Task: estimate the r2SCAN meta-GGA result for Mo_Zr in AlAu2Zr3 (space group Fd-3m) (1 in 12).
Answer: mean dopant-site bond length (CN = 14) 3.124 Å and ΔV_atom/V_atom -1.268 %

Task: estimate the r2SCAN meta-GGA result for ScPd2In2 (space group P-3m1).
Answer: density of states within about 0.4 eV of the Fermi energy 0.344 states/eV per atom

Task: estimate the HSE06 hybrid DFT result for H6AlO4I (space group C2/c).
Answer: theoretical maximum gap around the Fermi energy 5.454 eV and theoretical highest occupied to lowest unoccupied eigenvalue gap 5.454 eV

Task: estimate the PBEsol+DMFT result for neutral V_Co in CoRu2Cr (space group P4/mmm) (32-atom cell).
Answer: highest long-lived on-site d-electron moment in the paramagnetic (PM) phase 0.724 Bohr magnetons and largest instantaneous d-shell moment m_inst 2.242 Bohr magnetons

Q: What does r2SCAN meta-GGA give for ZnKP (space group P-6m2)?
A: The theoretical energy band gap is 1.2 eV.

Q: What does HISS give for the TiZr2HfN4 (11-20) surface (space group P-6m2) (4.6 Å film)?
A: The density of states within about 0.2 eV of the Fermi energy is 0.512 states/eV per atom.

Q: What does HSE06 hybrid DFT give for the BiLaO2Te (100) surface (space group I4mm) (8.1 Å film)?
A: The theoretical energy band gap is 2.1 eV.

Task: estimate the DFT (PBEsol) result for Mo substituting for V in VIr3 (space group Pm-3m) (1 in 8).
Answer: density of states within about 0.4 eV of the Fermi energy 0.689 states/eV per atom

Task: estimate the DFT (PBEsol) result for Ge_Sb (site 2 of 3) in Ga3InAsSb3 (space group Pm) (1 in 12).
Answer: density of states within about 0.4 eV of the Fermi energy 0.129 states/eV per atom

Q: What does PBEsol+DMFT give for the V2Hf2C3 (001) surface (space group C2/m) (10.0 Å film)?
A: The highest long-lived on-site d-electron moment in the paramagnetic (PM) phase is 0.505 Bohr magnetons, the largest instantaneous d-shell moment m_inst is 1.842 Bohr magnetons and the quasiparticle mass enhancement is 1.290.

Q: What does r2SCAN meta-GGA give for In_Zn (site 2 of 2) in ZnRh3 (space group R-3m) (1 in 9)?
A: The a is 5.392 Å, the cell length c is 19.75 Å, the mean dopant-site bond length (CN = 12) is 2.739 Å and the ΔV_atom/V_atom is 1.247 %.

Q: What does r2SCAN meta-GGA give for neutral F_i in CuPdTl2F6 (space group I4/mmm) (30-atom cell, from the pure elements) (remark: doubtful: it includes the strain energy of another functional's geometry)?
A: The formation energy E_f is -0.2 eV.

Q: What does DFT (PBEsol) give for a neutral Hg-on-Zn antisite (site 1 of 2) in Hg3Zn2S5 (space group Cm) (30-atom cell)?
A: The mean radial displacement of the defect's first coordination shell (positive outward) is 0.175 Å and the displacement d_max of the most displaced host atom is 0.176 Å.

Q: What does DFT (PBEsol) give for the (11-20) surface of GaAl4N2As3 (space group R3m) (3.7 Å film) (remark: doubtful: the cells may differ in a second way, such as a distortion that only some of them made, so their differences needn't come from the stated change)?
A: The theoretical energy band gap is 1.8 eV.

Task: estimate the PET-OMat-S (machine-learned potential) result for Ga2InNAs2 (space group P1).
Answer: volume 21 Å^3/atom

Task: estimate the DFT (PBEsol) result for Hf2AgCuK2S6 (space group Amm2) (remark: doubtful: the cell and its end members may not have kept one structure).
Answer: mixing energy relative to KCuHfS3 and KAgHfS3 in the Cmcm structure 1.898 meV per atom

Q: What does PET-OMat-S (machine-learned potential) give for β-silver cadmium iodide (space group I-42m)?
A: The volume is 41 Å^3/atom.

Task: estimate the DD-r2SCANH result for RbKMg2H6 (space group P4/mmm).
Answer: theoretical maximum gap around the Fermi energy 4.783 eV and theoretical highest occupied to lowest unoccupied eigenvalue gap 4.783 eV

Q: What does MS-PBEl give for the HfSeTe (001) surface (space group F-43m) (10.9 Å film)?
A: The EA is 5.0 eV.

Task: estimate the r2SCAN meta-GGA result for the (11-20) surface of VW3CN3 (space group P3m1) (4.3 Å film).
Answer: specific surface energy 2.9 J/m²

Task: estimate the PET-OMat-S (machine-learned potential) result for a neutral Li interstitial in CdZn5S6 (space group R3) (24-atom cell, from the pure elements).
Answer: formation energy E_f 0.2 eV

Q: What does r2SCAN meta-GGA give for the AlIrTiMg (110) surface (space group F-43m) (4.4 Å film)?
A: The mean nearest-neighbor separation is 2.544 Å, the height difference between the highest and lowest nuclei in the film is 3.317 Å and the shortest interatomic distance is 2.448 Å.

Q: What does r2SCAN meta-GGA give for neutral V_Mo (site 2 of 3) in Rh5Mo3 (space group Amm2) (32-atom cell)?
A: The mean radial displacement of the defect's first coordination shell (positive outward) is -0.029 Å and the displacement d_max of the most displaced host atom is 0.064 Å.

Q: What does DD-RSH-CAM give for Bi_Zn in ZnKB3O6 (space group P-1) (1 in 4)?
A: The theoretical highest occupied to lowest unoccupied eigenvalue gap is 4.255 eV and the net μ_spin per cell is 1 Bohr magnetons.

Q: What does r2SCAN meta-GGA give for neutral V_Ni (4-fold site) in Ni6ScP4 (space group P-6m2) (33-atom cell)?
A: The density of states within about 0.4 eV of the Fermi energy is 0.511 states/eV per atom.

Task: estimate the r2SCAN meta-GGA result for PdCo3Fe3 (space group I4mm).
Answer: density of states within about 0.4 eV of the Fermi energy 0.543 states/eV per atom, spin polarization near EF -54.30 % and largest on-site spin moment 3.058 Bohr magnetons

Task: estimate the PBE0 result for strontium peroxide (space group Cmcm).
Answer: theoretical maximum gap around the Fermi energy 5.187 eV and theoretical highest occupied to lowest unoccupied eigenvalue gap 5.187 eV

Q: What does rev-vdW-DF2 give for Ag_Pd (12-fold site) in ZnPd5Se (space group P4/mmm) (1 in 20)?
A: The density of states within about 0.4 eV of the Fermi energy is 0.320 states/eV per atom.

Task: estimate the r2SCAN meta-GGA result for neutral Cu_Ir in CuIrO4 (space group I41md) (24-atom cell).
Answer: mean radial displacement of the defect's first coordination shell (positive outward) 0.040 Å and displacement d_max of the most displaced host atom 0.068 Å

Q: What does PET-OMat-S (machine-learned potential) give for Cu4PtCo (space group P-3m1)?
A: The lowest zone-centre optic mode frequency (negative when imaginary) is 45.65 cm-1.

Q: What does MACE-MPA-0 (machine-learned potential) give for ordered Ba0.375Sr0.625S (space group Amm2)?
A: The compression modulus is 43 GPa.

Task: estimate the DFT (PBEsol) result for neutral V_Ge in Ga3La3Ge (space group Imm2) (35-atom cell, from the pure elements).
Answer: formation energy E_f 2.6 eV